1. NiZrGeAs [P4/nmm]: r²SCAN formation energy -0.74 eV per atom
2. Ti3MoZn2 [Cmmm]: optB88-vdW (remark: doubtful: it includes the strain energy of another functional's geometry) formation energy -0.21 eV per atom
3. V12ZnHg3N2 [I4mm]: SevenNet-0 (machine-learned potential) formation energy -0.15 eV per atom
4. TiPdGe [P-62m]: LAK (remark: doubtful: it includes the strain energy of another functional's geometry) formation energy -0.58 eV per atom
5. CsRbK2Ca4Sb4 [I4mm]: rSCAN (remark: doubtful: it includes the strain energy of another functional's geometry) formation energy -0.97 eV per atom
6. BaCoGa6 [P4/mmm]: PET-OMat-S (machine-learned potential) formation energy -0.30 eV per atom
7. Cu2AlTeSe2 [Cmc2_1]: MACE-MPA-0 (machine-learned potential) formation energy -0.38 eV per atom
8. Mg2LaPt [Cmcm]: rev-vdW-DF2 (remark: doubtful: it includes the strain energy of another functional's geometry) formation energy -0.67 eV per atom
9. Mg2Zn3O5 [Imm2]: r2SCAN+D4 (remark: doubtful: it includes the strain energy of another functional's geometry) formation energy -2.20 eV per atom
10. MoPt2Si2Ge [Pmc2_1]: HSE06 (remark: doubtful: it includes the strain energy of another functional's geometry) formation energy -0.66 eV per atom
11. Rb2Cu2HfTe4 [C222]: AM05 (remark: doubtful: it includes the strain energy of another functional's geometry) formation energy -0.66 eV per atom
12. P2S3 [Pnma]: rev-vdW-DF2 formation energy -0.15 eV per atom; vs lab value: P2S3 (phase not stated): formation enthalpy -19.2 kcal/mol (298 K)
13. FePt4Ni7 [P-1]: MACE-MPA-0 (machine-learned potential) formation energy -0.10 eV per atom
14. Mg2PtS4 [Imma]: PBEsol formation energy -0.90 eV per atom
15. PdPt3Au2Zn2 [I4mm]: SG4 (remark: doubtful: it includes the strain energy of another functional's geometry) formation energy -0.28 eV per atom
16. Y4SiGeS2 [I-4m2]: r2SCAN+SOC (remark: doubtful: it includes the strain energy of another functional's geometry) formation energy -1.70 eV per atom